Computed values

According to PET-OMat-S (machine-learned potential), K₃TaSe₃Te [Cmc2₁] has a lowest ω_opt(Γ) (< 0 if imaginary) of 29.38 cm^-1.
According to r2SCAN, HfPo [P63/mmc] has a lowest ω_opt(Γ) (< 0 if imaginary) of 73.21 cm^-1.